compound, method, remark, result
gas-phase reaction cyclo[C(CH(CH3)2)CH2CH2C(CH3)CHCH] → cyclo[C(C(CH2)(CH3))CH2CH2C(CH3)CHCH] + H2, rev-vdW-DF2//PBE0-D3(BJ), not checked against measurements, ΔH_rxn at 298 K 89.0 kJ/mol
the gas-phase reaction Ti(NEtMe)4 + NH3 → Ti(NH2)(NEtMe)3 + HNEtMe, ωB97M-V//PBE0-D3(BJ), not checked against measurements, "heat of reaction at 298 K (ΔH, negative if exothermic) 7.7 kJ/mol; Gibbs free energy change of the reaction at 298 K and 1 bar -4 kJ/mol; Gibbs free energy change of the reaction at 500 K and 1 bar -14 kJ/mol; Gibbs free energy change of the reaction at 700 K and 1 bar -25 kJ/mol"